DFT results

Crystal, Symmetry, Theory, Mean atomic volume [A^3/atom]
B1 N2 Na2 Rb1, I4/mmm, r²SCAN, 15.7
Cd3 Cs2 K2 O5, P-1, r²SCAN, 20.3
Au1 Fr1 Te3 U1, Cmcm, r2SCAN+rVV10, 36.0
Ir2 Ni1 Te4, Fd-3m, r²SCAN, 23.0
C13H14ClN3O3Pt, P-1, r2SCAN+rVV10, 9.7
Cs2 Cu1 O4 Pd1, Amm2, r2SCAN+U, 23.0
Al2 Ba1 O8 Ti2, P-3, r²SCAN, 16.4
Au7Sn5, P-1, r²SCAN, 22.2
Sc6ZrSe8, Fm-3m, r²SCAN, 21.3
La5AcN6, C2/m, r²SCAN, 19.1
K3Na(SO3)2, P-3m1, r²SCAN, 16.2
C16H32CoN2O16P4, P-1, r2SCAN+rVV10, 9.4
Sc8C3O3N, R-3m, r²SCAN, 12.7
Ag1 F8 K1 Pd2, P2/m, r²SCAN, 15.6
Al4 Pr3 Si6, P-3m1, r²SCAN, 21.2
F6 Na2 Np1, P321, r2SCAN+U, 12.5
Se2 Y1, Immm, r2SCAN+rVV10, 25.4
Al3 Cu1 La1, I-4m2, r²SCAN, 19.9
Bi1 La2 S1, R-3m, r2SCAN+rVV10, 30.5
HfNb(PO4)3, R3c, r²SCAN, 14.8
Ga1 Ni1 Rh6, C2/m, r²SCAN, 13.4
C24H16Cl4Hg2N6, P-1, r2SCAN+rVV10, 11.6
Mo1 O5 Pa1, C2/c, r²SCAN, 13.8
ordered Sr3In0.5Ga0.5, I4/mmm, r²SCAN, 43.5